YBiIrO6 (P-31c)
functional: DFT (r2SCAN)
mean Ir spin magnetic moment including the spin polarization it induces: 2.67 μB